HSE06 on r2SCAN geometries gives an O atom (bonded to 2 In and 1 Ga at 1.94 to 2.09 Å) in amorphous In-Ga-Zn-O (In:Ga:Zn = 1:2:1) (defect-free, melt-quenched sample 5) (remark: such values missed their lab check; a learned potential made the glass) a quadrupole coupling C_Q of ¹⁷O of 5.89 MHz. r2SCAN-D4/SMD//B3LYP-D4 predicts that Si–Ge oxidation by HO2⁻(aq) in SiGe modeled as the SiH2(GeH3)-GeH3 cluster (oxidation via a stepwise pathway, no additional explicit solvent water, etchant at 1 M) (remark: this method missed its lab check; the change with temperature is unreliable; another path, with a much lower barrier, may be taken instead; with so few waters the barrier may be far off; ωB97M-V's barriers for Ge and SiGe are far above those from measured etch rates) has a log10 of the Eyring rate per bond in s⁻¹ (80 °C, 1 mol/L of etchant) of 8.0. PBEsol ΔSCF on r2SCAN+rVV10 geometries predicts that a C atom (bonded to 3 H and N; C-N 1.47 Å; one of 3 alike) of intact adsorbed W(NtBu)2(NMe2)2 on bare C54-phase TiSi2(001) (adsorbed at a surface density of 0.64 × 10¹⁴ per cm²) (remark: its lab check passed, but had no case like this; the thin slab distorts; the surface is metastable, as it has a lower form; partly dissociated, with a bond stretched by over 18%; a bond of the surface opens) has a core-level C 1s binding energy (from the Fermi level, calibrated to one measured line) of 285.15 eV. HSE06 (relaxed in HSE06) + transition-state theory with r2SCAN prefactors predicts that H_i in a-In-Sn-Zn-O (In:Sn:Zn = 1:1:1) (model 1 (150 atoms/cell)) (remark: a learned potential made the glass; the activation energy is too high, to judge by measurements on In-Ga-Zn oxides) has an activation energy of the defect's diffusivity (charge +1, 100 to 400 °C) of 1.44 eV and a log10 of the diffusivity's Arrhenius prefactor in cm²/s (charge +1, 100 to 400 °C) of -1.8. r2SCAN+rVV10 gives the reaction 1/2 Cl2(g) → Cl(surface) on bare Ru(10-10) following chlorine adsorption, 8.7 × 10¹⁴ cm⁻² Cl added (cell area 0.92 nm²) (remark: this method missed its lab check; r2SCAN+rVV10's magnetism here may be an artefact) a mean reaction energy (from zero up to this coverage) of -2.60 eV and a mean reaction energy (from 6.5 per nm² up to this coverage) of -2.36 eV. r2SCAN predicts that V migration by the interstitial mechanism in Ti5Si3 [P63/mcm] (remark: not checked against measurements) has a migration barrier (along [001]) of 0.31 eV, a migration barrier (in all three dimensions) of 2.18 eV and a solution energy at the highest saddle (against bulk V) of 2.86 eV. DD-PBE0 on HSE06 geometries predicts that H at an interstitial site next to a missing B atom in c-BN (-1 charge state, S = 1/2, symmetry close to Cs) has a net spin on all the B atoms of -0.01 electrons, a net spin on all the H atoms of 0.01 electrons and a net spin on all the N atoms of 1.00 electrons. r2SCAN+rVV10 gives an S atom (bonded to H and C, and to Ti of the surface) of intact adsorbed MeSH on bare anatase TiO2(101) (coverage 0.86 per nm²) a bond length S-H of 1.35 Å, a bond length S-C of 1.81 Å, a bond length S-Ti (to the surface) of 2.70 Å and a height above the adsorbate-free surface's top heavy atom of 1.8 Å. HSE06 predicts that Te on the O site in bixbyite In2O3 [#206] (spin-polarized, total moment 1 μB at charge state +3 and 0 μB at charge state +2, not the lowest-energy structure but a metastable one at charge state +2) (remark: it has rearranged away from the named sites; one charge is never the lowest (negative U); the host also self-traps holes; such energies were too low in their lab check) has a vertical emission energy if radiative (hole capture at charge +2) of 0.61 eV. rev-vdW-DF2 on r2SCAN+rVV10 geometries predicts that the reaction Al-N + NH3 → Al-NH2 + H-N of one molecule with one Al-N bond in amorphous Al3O3N (at one 1.88 Å bond picked for a low transition state and for a low product, with the attacked Al bonded to 4 O and 1 N, and the leaving N to 4 Al at angles of 89°, 109° and 110° to the bond) (remark: barely checked against measurements; a learned potential made the glass; other bonds change too; probably about 0.2 eV too low, to judge by coupled cluster on molecules; the search is unsure in glasses with a metal; the attacked bond doesn't fully break) has a transition-state energy (relative to the free gas and the empty glass) of 1.49 eV. r2SCAN predicts that an In atom (bonded to 6 O; 3.77 Å from the defect) at an O vacancy with one H 4.0 Å away (charge -1; as H on metal; the missing O was bonded to 1 In, 1 Ga and 1 Zn; the metals nearest to the vacant site are Ga at 1.4 Å, In at 1.7 Å, Zn at 2.2 Å, Zn at 3.3 Å and In at 3.5 Å) in amorphous InGaZnO4 (remark: such values missed their lab check, which had only other elements; a learned potential made the glass; metals trap two of the electrons, and in HSE06 such forms are almost never as stable as charge +1) has a quadrupole coupling C_Q of ¹¹⁵In of -260 MHz and a field-gradient asymmetry η of 0.79. transition-state theory on RPBE//r2SCAN+rVV10 predicts that the reaction O-TaCl4* + H2O → O-TaCl3(OH)* + HCl (co-reactant's ligand exchange; following O-H* + TaCl5 → O-TaCl4* + HCl; the grafted Ta is bonded to one O and two OH of the surface) on hydroxylated α-Al2O3(0001) surface bearing 15.3 bridging OH per nm² (simulation cell of area 1.37 nm²) (remark: r2SCAN+rVV10 missed its lab check on barriers; a higher saddle may lie on the way; a lower path may exist) has a log10 of the rate constant of crossing the barrier in s⁻¹ (from the adsorbed state, 300 °C) of 4.2 and a log10 of the rate constant of crossing the barrier in s⁻¹ (from the adsorbed state, 400 °C) of 5.4. G0W0@ωB97X-D3(BJ)//ωB97X-D3(BJ) predicts that gaseous MgCpCl (name: chloro(cyclopentadienyl)magnesium) has a binding energy of occupied level 1 (counted from the highest, with levels of like energy grouped) of 9.4 eV. CCSD(T)//ωB97X-D3(BJ) gives the gas-phase dissociation GaPhCl2 → GaPhCl + Cl (remark: not checked against measurements) a bond dissociation energy at 0 K of 4.44 eV. HSE06 gives P on Si's site next to interstitial O in alpha-quartz SiO2 [P3221] (net spin 0 μB at charge +1 and 1 μB at charge 0, in a metastable form at charge 0) (remark: a lower electronic state was found; one vibration describes it poorly; such values missed their lab check) a Huang Rhys factor (charge +1, from the geometry of charge 0) of 71, an effective phonon energy (charge +1, along the +1/0 configuration coordinate) of 48 meV and an effective phonon energy (charge 0, along the +1/0 configuration coordinate) of 39 meV. harmonic transition-state theory on rev-vdW-DF2 predicts that the reaction SiCl* → Cl* + Si* on Ru/Si-terminated CsCl-type RuSi(110) precovered with 6.2 P per nm² (A = 0.97 nm²) (remark: this method missed its lab check on clean surfaces' barriers; the barrier may be too high, as the path starts above the reactants' lowest state; the surface itself rearranges) has a log10 of the forward rate constant in s⁻¹ (200 °C) of 5.6, a log10 of the forward rate constant in s⁻¹ (300 °C) of 6.9 and a log10 of the forward rate constant in s⁻¹ (400 °C) of 7.8. r2SCAN+rVV10//rev-vdW-DF2 predicts that the dissociation of adsorbed AlH(CH3)2 into adsorbed Al(CH3)2 and H on PF3-precovered Al/Ni-terminated NiAl(110) (3.2 PF3/nm²) (A = 0.94 nm²) (remark: the same calculation in rev-vdW-DF2 missed its lab check on clean surfaces' barriers) has an activation barrier from the adsorbed reactant of 0.09 eV, a reverse activation barrier from the separately adsorbed products of 0.23 eV, an energy of the transition state relative to the gas-phase reactant of -1.85 eV and an energy of the transition state less that on the clean surface, both relative to the gas of 0.18 eV. HSE06 on r2SCAN geometries gives an O atom (neighbours Ga at 1.86 Å (which has 5 O), Ga at 1.92 Å (3 O), In at 2.21 Å (6 O); 2.36 Å from the defect) at an O vacancy with one H 2.9 Å away (charge -1; as H on metal; the missing O was bonded to 1 In and 2 Ga; the metals nearest to the vacant site are Ga at 1.4 Å, Ga at 1.6 Å, In at 2.2 Å, Ga at 2.8 Å and Ga at 3.5 Å) in amorphous In-Ga-Zn-O (In:Ga:Zn = 2:3:1) (remark: such values missed their lab check; a learned potential made the glass; metals trap two of the electrons, and in HSE06 such forms are almost never as stable as charge +1) a quadrupole coupling C_Q of ¹⁷O of 7.12 MHz and a field-gradient asymmetry η of 0.33. HSE06 gives Ta on the Hf site next to La on the Hf site in ordered Hf0.5Zr0.5O2 [#7] (polar orthorhombic phase, Hf and Zr in alternate (001) planes, charge -1, spin 1/2, about C1 symmetry, nucleus: Zr with 7 O at 2.04 to 2.26 Å, 3.45 Å from the atom with the most spin) (remark: hardly checked against measurements for such a metal; the isotropic part lacks core polarization) an axial ⁹¹Zr hyperfine coupling b (A∥ = a + 2b) of -0.45 MHz. r2SCAN gives a C interstitial next to a C interstitial in 4H-SiC [#186] (4H polytype, charge +1, Cs symmetry, atom: the other of the defect's two C, with 2 C and 2 Si as neighbours) a single-atom (Einstein) wavenumber (stiffest axis, with all other atoms held) of 1182 cm-1, a single-atom (Einstein) wavenumber (middle axis, with all other atoms held) of 1031 cm-1 and a single-atom (Einstein) wavenumber (softest axis, with all other atoms held) of 436 cm-1. HSE06 predicts that Ca on the Hf site next to C on the O site in monoclinic HfO2 [#14] (charge -1, spin 1/2, on the O site with 3 Hf at a mean 2.08 Å, about C1 symmetry, nucleus: O with 3 Hf at 2.05 to 2.09 Å, 2.76 Å from the atom with the most spin) (remark: the sign means little, as η is near 1) has a quadrupole coupling eQVzz/h of ¹⁷O of -0.91 MHz and a field-gradient asymmetry η of 0.97. r2SCAN + Kubo-Greenwood on PBEsol geometries predicts that randomly distributed Cu vacancies in Cu2Al3 [#164] (mean over directions with stationary atoms, defect-to-lattice-site ratio 6.0:100, or 15% of the copper positions) has a residual resistivity of 18.4 μΩ cm and a residual resistivity per defect concentration of 3.1 μΩ cm per % of sites. rev-vdW-DF2 predicts that 3-atom Fe nucleus on H-terminated Si(111) (1 H per top Si) (lowest-energy configuration found, surface reaction allowed) (remark: the same calculation in r2SCAN+rVV10 missed its lab check; an atom lies within the surface; the lowest form lies wholly beneath the top layer; it reacts with the surface, and a lower structure may well be missing) has a binding energy per atom against isolated adatoms (positive if bound) of 0.27 eV, an energy per atom relative to the bulk metal of 1.43 eV and a binding energy per atom against free atoms (positive if bound) of 3.61 eV. DD-PBE0 on HSE06 geometries predicts that O on the N site next to O on the N site in 2H-AlN (charge -1, spin 1/2, about C1 symmetry, nucleus: Al with 1 O at 1.91 Å and 3 N at 1.93 to 1.98 Å, with the most spin) (remark: this charge is never the stable one) has a quadrupole coupling eQVzz/h of ²⁷Al of -2.66 MHz and a net spin on the atom (in its Voronoi cell) of 0.187 electrons.